First-principles data

* Cs2Rb2ZnP2 [R-3m]: r²SCAN+rVV10 shifted to the HSE06 gap n_o(589 nm) 2.43, RI at 589 nm (along c) 3.06
* rhombohedral Cl₈K₃MnNa₃ [R-3m]: r²SCAN+U+rVV10 shifted to the HSE06 gap n_o(589 nm) 1.60, RI at 589 nm (along c) 1.61
* KTl2Br4 [P2/m]: r²SCAN+rVV10 shifted to the HSE06 gap n(589 nm) at 30° from c 2.12, index of refraction at 589 nm along a principal axis tilted 47° from a 2.16, refractive index n_b at 589 nm 2.31
* hexagonal La₄MgO₁₃Si₃ [P6₃]: r²SCAN shifted to the HSE06 gap n_o(589 nm) 1.87, RI at 589 nm (along c) 1.85